DFT results

## AlTa [P4/mmm, no. 123]
r²SCAN results
formation energy: -0.3 eV per atom
experimental value: AlTa (phase not stated): formation enthalpy = -19.2 kcal/mol (298 K)

## NbZr2CN2 [P-3m1, no. 164]
GGA-PBEsol results
volume: 12 Å³ per atom

## Heusler HfPd2Al [Fm-3m], at 4 GPa
GGA-PBEsol results
bulk modulus: 192 GPa

## ordered Cd0.5Zn0.5Te [P-4m2, no. 115], in the unit cell of HgZnTe2
GGA-PBEsol results
mean distance to the nearest neighbour: 2.691 Å
mean distance from the Cd site to its 4 nearest neighbours: 2.801 Å

## MgAgAs [F-43m]
DFT-LDA results
density of states within about 0.2 eV of the Fermi level: 0.107 states/eV per atom

## alpha-AlF3 [R-3c], on the lattice of GaF3
GGA-PBEsol results
remark: doubtful
hole mass (harmonic mean over directions): 3.055 m_e

## ZnHgMgTe3 [P3m1, no. 156]
GGA-PBEsol results
lattice constant a: 4.476 Å
lattice constant c: 11.04 Å
density: 5.837 g/cm³
mean distance to the nearest neighbour: 2.720 Å

## rock-salt CsH [Fm-3m]
GGA-PBE results
remark: without LO-TO splitting
highest zone-center phonon: 352 cm⁻¹